Bi₂CuAlS₅ [Cmc2₁] was studied in r²SCAN, where its energy separation between the two highest valence bands equals 0.14 eV.